DFT results

CaAg2Te2 (P-3m1) | HSEsol | total magnetic moment per atom: 0.00 Bohr magnetons per atom
BiGeTe2 (P-3m1) | r2SCAN+rVV10 | mass density: 6.73 g cm⁻³ | E_hull (compound itself excluded from the hull): 108 meV atom⁻¹ | cohesive energy (E_coh): 2.99 eV atom⁻¹ | DOS at the Fermi level: 0.10 per eV per atom
Ti4TaN6 (C2/m) | r2SCAN meta-GGA | total magnetic moment per atom: 0.00 Bohr magnetons per atom
Rb2MgSiTe2Se2 (P-42_1m), (110) face | r2SCAN+rVV10 | semilocal ionisation potential IP = E_vac − EV: 3.31 eV | depth of the conduction band minimum below the vacuum level in semilocal DFT: 1.07 eV
InBr (Cmcm), (010) surface | r2SCAN+rVV10 | surface energy: 0.20 J m⁻²
cubic trihafnium tetranitride (I-43d), (310) face | r2SCAN meta-GGA | surface energy: 2.29 J m⁻²
Lu3GeSi4 (Imma) | r2SCAN meta-GGA | formation enthalpy: -0.63 eV atom⁻¹
K4Mo14N21 (P-6) | r2SCAN meta-GGA | bulk modulus B: 153 GPa
Na6Sr4CaCdIn6O18 (C2) | r2SCAN meta-GGA | theoretical energy gap: 2.78 eV
SrZrN2 (P63/mmc) | r2SCAN meta-GGA | formation enthalpy: -1.56 eV atom⁻¹
CsLaTh2O6 (P21/m) | HSE06 hybrid DFT | theoretical energy gap: 4.45 eV
NiAlF7 (P2_1) | HSE06 hybrid DFT | theoretical minimum direct band gap: 2.24 eV
Ba4AsTe2Br (I4/mmm) | HSE06 hybrid DFT | theoretical energy gap: 1.33 eV
Al5P3Te3 (Cc), (110) face | r2SCAN meta-GGA (remark: may be polar) | surface energy: 0.62 J m⁻²
RbBaCaTeO5F (P4/nmm) | r2SCAN meta-GGA | modulus of rigidity: 56 GPa | Young's modulus E: 141 GPa
CeCo2Si2 (I4/mmm) | r2SCAN meta-GGA | mass density: 6.84 g cm⁻³ | E_hull (compound itself excluded from the hull): -75 meV atom⁻¹ | cohesive energy (E_coh): 5.25 eV atom⁻¹ | DOS at the Fermi level: 0.87 per eV per atom